{"formula": "clean Cu(111)", "case": "reaction [C2H5O]* + Hf(NMe2)4 → NMe2* + [C2H5O]Hf(NMe2)3 (Hf(NMe2)4 = tetrakis(dimethylamido)hafnium) at a full inhibitor layer of ethanol (bound by EtOH → C2H5O* + ½ H2; 4.7 per nm²), lateral cell area: 1.48 nm²", "xc": "r2SCAN+rVV10", "remark": "not checked against measurements; from a constrained structure, not a true saddle; the top may be a constrained point on the way into the layer", "transition-state level, with the zero of energy at the separated reactants [eV]": 0.01}